We ran r²SCAN+U on BiNiIO6 (#149) and found that its ρ is 7.01 g cm⁻³ and its decomposition energy (negative if stable) is -71 meV atom⁻¹.
When InGa2Te3 (#12) is calculated with r²SCANh, the calculated band gap is 1.9 eV.
When Ta2VO6 (#136) is calculated with r2SCAN, the shear modulus is 95 GPa and the modulus of elasticity is 247 GPa.
When magnesium aluminium oxide spinel is calculated with r²SCAN+rVV10, the κ_L along the highest-κ direction at 300 K (r2SCAN, BTE) is 37.03 W/m-K.
When Ca4SiP4 (#218) is calculated with the Bethe-Salpeter equation (on r²SCAN's bands), the S_1 exciton binding energy (BSE) is 0.107 eV and the energy difference ΔE between the first non-dark singlet state and the lowest singlet state is 0.000 meV.
When Ti2GaN MAX phase is calculated with r2SCAN, the minimum plasma frequency over all directions is 3.77 eV, the plasma frequency maximized over polarization directions is 3.84 eV, the plasma energy along the a direction is 3.84 eV, the ω_p (E ∥ b) is 3.84 eV, the Drude plasma frequency for E ∥ c is 3.77 eV and the root mean square Fermi velocity is 4.22 10⁵ m/s.
We ran HSEsol on CsMg4P3 (P4/mmm) and found that its E_form is -0.7 eV/atom.
When MgCd2Se3 (#44) (temperature: 300) is calculated with Boltzmann equation in PET-MAD, on a structure that the potential relaxed and DFT didn't, the mean phonon thermal conductivity κ_ph at 300 K from the Peierls-Boltzmann equation with a learned interatomic potential is 5.71 W/m-K, the κ_ph at 300 K along the most thermally conductive direction, from the BTE using a machine learning potential (MLP) is 6.22 W/m-K, the smallest principal value of the MLIP-based BTE lattice thermal conductivity tensor at 300 K is 5.19 W/m-K, the ratio of κ_L along the most conductive direction to that along the least conductive at 300 K (Boltzmann transport, ML interatomic potential) is 1.20, the directionally averaged lattice thermal conductivity κ_L of the isotopically pure crystal at 300 K from the phonon BTE with an ML potential is 5.85 W/m-K and the average fractional linewidth Γ/ω at T = 300 K from the phonon BTE with an ML potential is 1.50 %.
When Cu2ZnSiTe2S2 (#5) is calculated with HSE06, the magnetic moment is 0.0 μB per atom.
We ran HSE06 on GaZrSe (#129) (remark: without scattering by electrons; metallic, and in good metals electrons carry most of the heat; the lattice part leaves out scattering by electrons, so may be too high) and found that its κ_e at 300 K (Wiedemann–Franz, r2SCAN) is 22.00 W/m-K, its 300 K lattice thermal conductivity (LTC) along a from the Peierls–Boltzmann equation using HSE06 is 13.89 W/m-K, its HSE06-BTE κ_l ∥ b at 300 K is 13.89 W/m-K, its component of the lattice thermal conductivity tensor along c at 300 K (DFT-HSE06, BTE) is 5.17 W/m-K, its average isotopically pure lattice thermal conductivity at 300 K (BTE, HSE06) is 11.76 W/m-K and its HSE06 BTE lattice thermal conductivity κ_L in the best-conducting direction at 300 K is 13.89 W/m-K.
We ran r2SCAN on the (10-14) surface of CdWN2 (#194) and found that its E_surf is 1.1 J/m^2.
When hexagonal Bi2Ge2Te5 (#164) is calculated with rev-vdW-DF2, the ρ is 7.08 g cm⁻³ and the decomposition energy (negative if stable) is 9 meV atom⁻¹. When it is measured, the density is 7.17 g/cm³ (trigonal, 293 K, calculated from lattice parameters).
We ran r2SCAN on the (1 1 1) surface of C15 TiCr2 (spin-paired calculation) and found that its work function φ is 3.0 eV.
When Ca3(PO4)2 (tricalcium orthophosphate) (#148) is calculated with r2SCAN, the ρ is 3.48 g cm⁻³ and the crystal binding energy relative to isolated atoms is 5.87 eV/atom. When Ca3(PO4)2 (phase not stated) is measured, the cohesive energy is 7278 kJ/mol, or 5.8024 eV per atom (298.15 K, enthalpy of atomisation at 298 K). When Ca3(PO4)2 (β, R3c) is measured, the density is 3.067 g/cm³ (X-ray lattice parameters).
We ran a calculation of effective masses (r²SCAN on HSE06's structure, without spin-orbit coupling) on ordered Ga0.75Al0.25N (#6) and found that its energy separation to the next band at the valence band maximum is 0.03 eV.
We ran G₀W₀@r²SCAN, with spin-orbit coupling where it matters, averaged at 300 K, over all directions on ordered Ge0.25Si0.75 (#115) and found that its G₀W₀ mean hole effective mass m_h* is 0.374 m₀.
We ran G₀W₀@r²SCAN (with r²SCAN's spin-orbit coupling added) on ordered Ga0.5Al0.5Sb (#160) and found that its calculated minimum direct band gap (G0W0+SOC) is 0.98 eV and its calculated difference between the direct and fundamental band gaps (G0W0+SOC) is 0.00 eV.
When Mn5O8 (#12) (start: r²SCAN) is calculated with G₀W₀@r²SCAN, the fundamental gap from single-shot GW on top of r²SCAN is 2.05 eV, the minimum direct quasiparticle gap within a single spin channel (G_0W_0, r²SCAN starting point) is 2.20 eV, the energy separation between spin-up and spin-down conduction band edges from one-shot GW on r2SCAN is 0.00 eV and the valence band edge spin splitting (G0W0 on r2SCAN) is 0.00 eV.
We ran r²SCAN+U+rVV10 on ZnTiF6 (R-3) and found that its magnetic moment is 0.0 μB per atom.
When YScZn (#129) is calculated with r²SCAN+rVV10, the bulk elastic modulus is 62 GPa.
When the (112) surface of Fe5Pt (Cmmm) is calculated with r2SCAN, the E_surf is 2.5 J/m^2.
When Al2Te4O11 (#14) is calculated with r²SCANh, of the electrons alone, at long wavelengths, the birefringence is 0.040 and the index of refraction (n) is 1.925.
We ran r²SCAN+rVV10 on CsAg(NO3)2 (#12) and found that its magnetic moment is 0.0 μB per atom.
We ran Boltzmann equation in r²SCAN+rVV10, with Te's mass set to 79 on ordered MgTe0.5Se0.5 (#160) (temperature: 300, mass of: Te, mass: 79.0) and found that its wave-like tunneling fraction of the lattice thermal conductivity at 300 K from the Boltzmann transport equation in r2SCAN with the mass of one element altered is 0.50 %, its Γ_4ph/Γ_total of heat-carrying phonons at 300 K (r2SCAN, BTE, mass of one element changed) is 17.4 %, its κ-weighted median phonon MFP at 300 K with mass substitution on one element (Boltzmann transport, r2SCAN meta-GGA) is 86.9 nm, its lattice thermal conductivity along the a axis at 300 K from the Boltzmann transport equation in r2SCAN with the atomic mass of one element changed is 15.72 W/m-K, its κ_l,b (300 K, BTE, r2SCAN, mass substitution on one element) is 15.72 W/m-K and its κ_L along c at 300 K (r2SCAN BTE, mass of one atomic species changed) is 14.16 W/m-K.